First-principles data

According to r2SCAN on HSE06 geometries, the Ti<sub>Zr</sub>–V<sub>O</sub> center in monoclinic zirconium(IV) oxide [P2<sub>1</sub>/c] (charge +1, spin 1/2, on the O site with 3 Zr at a mean 2.09 Å, about C1 symmetry, nucleus: Zr with 6 O at 2.00 to 2.25 Å, 3.59 Å from the atom with the most spin) (remark: not checked against measurements) has a C<sub>Q</sub>(⁹¹Zr) of -49.9 MHz.